{"formula": "Cd7S4Se3", "sg": "R3m", "xc": "GGA-PBEsol", "electron band mass [m0]": 0.08}
{"formula": "AlInP₂", "sg": "P4̄m2, #115", "case": "P = 1.5 GPa", "xc": "SevenNet-0 (machine-learned potential)", "lowest zone-centre optic mode frequency (negative when imaginary) [cm⁻¹]": 57.77}
{"formula": "Ru3RhSn8", "sg": "P422", "xc": "GGA-PBEsol", "cell volume per atom [Å³/atom]": 19.3}
{"formula": "V3Au", "sg": "Cmmm", "xc": "GGA-PBEsol", "λep": 0.854, "electronic mean free path at room temperature [nm]": 2.731}
{"formula": "KAuSe2O8", "sg": "P-1", "xc": "r²SCAN", "remark": "doubtful: the cell's symmetry or starting geometry may have kept it from a lower structure", "enthalpy of formation [eV per atom]": -0.76}
{"formula": "InN₂Sc", "sg": "P3̄m1, #164", "xc": "GGA-PBEsol", "bulk elastic modulus [GPa]": 196}
{"formula": "Mg₃Si₂Y₃Zn", "sg": "P6̄2m, #189", "xc": "PET-OMat-S (machine-learned potential)", "C44 [GPa]": 64.15, "Poisson's ratio from the Hill-averaged bulk and shear moduli": 0.232, "longitudinal wave velocity of the polycrystalline aggregate [km s⁻¹]": 5.680, "speed of sound (shear waves, polycrystal) [km s⁻¹]": 3.355, "θD^el [K]": 396.9}
{"formula": "Cl₆LiRbSn", "sg": "P312, #149", "xc": "GGA-PBEsol", "static dielectric constant": 6.1}
{"formula": "Al₂MoW", "sg": "Fm3̄m, #225", "xc": "HSE", "enthalpy of formation [eV per atom]": 0.33}
{"formula": "K₂PtSb₂", "sg": "Cmcm, #63", "xc": "HSE", "computed lowest direct bandgap [eV]": 1.116}
{"formula": "Pt2AgAu5", "sg": "I4/mmm", "case": "-1% uniaxial strain along [110]", "xc": "GGA-PBEsol", "remark": "without LO-TO splitting", "highest Γ-point phonon frequency [cm⁻¹]": 179}
{"formula": "BeBi₄CdGe₂", "sg": "I4̄, #82", "xc": "SG4", "electronic density of states near the Fermi level (within about 0.2 eV) [states/eV per atom]": 0.136}